crystal	system	method	remark	result
TiN(100) (clean surface)	Al atom (in C2H6Al; bonded to 2 C, and to N and Ti of the surface) of the adsorbed product of the step AlMe3 → AlMe2* + Me*, coverage 0.86 × 10¹⁴ cm⁻²	r2SCAN ΔSCF on r2SCAN+rVV10 geometries	not checked against measurements; the program warned about the relaxation's electronic state; the product may have lower forms	core-level Al 2p3/2 binding-energy shift (relative to Al bonded to 3 C in gaseous AlMe3, after adding the adsorbate-free surface's work function) -4.07 eV; initial-state part of the Al 2p3/2 shift (relative to Al bonded to 3 C in gaseous AlMe3, after adding the adsorbate-free surface's work function) -0.68 eV; final-state (screening) part of the Al 2p3/2 shift (relative to Al bonded to 3 C in gaseous AlMe3, after adding the adsorbate-free surface's work function) -3.39 eV
aqueous cleavage of the Ge-Ge bond of GeH2-Ge on an edge of a ten-atom cage cut from germanium and capped with H, as on a (100) face (a cluster model of germanium) by OH⁻	extra explicit H2O: 3, etchant: 1 mol/L, pathway: direct, no adduct	LC-ωPBE-D3(BJ)/SMD//B3LYP-D4	this method missed its lab check; the change with temperature is unreliable; ωB97M-V's barriers for Ge and SiGe are far above those from measured etch rates	log10 of the Eyring rate constant per bond (s⁻¹) at 80 °C and 1 M etchant -7.7
N$_{2}$O* → NO* + N* on Mo(110) precovered with 1.8 CH$_{2}$CHCHCH$_{2}$/nm²	cell cross-section 1.12 nm^2	harmonic transition-state theory on r2SCAN+rVV10//rev-vdW-DF2	the same calculation in rev-vdW-DF2 missed its lab check on clean surfaces' barriers; the layer has a lower arrangement that the search missed; the layer rearranges into a higher form than its reference, and a lower one may exist	log10 of the probability of reaction per impinging gas molecule at 300 °C, provided the layer does not block it 0.0
exchange reaction GeH$_{3}$Cl(g) + SiH$_{4}$(g) → GeH$_{4}$(g) + SiH$_{3}$Cl(g)	-	ωB97M-V//ωB97X-D3(BJ)	-	Eckart transmission coefficient for the highest-energy transition state at 100 °C 1.1; Eckart transmission coefficient for the highest-energy transition state at 200 °C 1; Eckart transmission coefficient for the highest-energy transition state at 300 °C 1; Eckart transmission coefficient for the highest-energy transition state at 400 °C 1